Within PBEsol, a (100)-oriented Ti3MoGa2 surface (Cmmm) (slab thickness = 6.4 Å) is found to have a surface formation energy of 2.32 J m⁻².

Sr3P2 (P-3m1) was studied in PBEsol, where its cell length a equals 5.091 Å, its unit-cell parameter c equals 6.586 Å, its mass density equals 3.649 g/cm³, its mean distance to the closest neighbouring atom equals 3.060 Å and its average distance from P to its 8 nearest neighbors equals 3.176 Å. In experiments on Sr3P2 (phase not stated), the density is 2.68 g/cm³.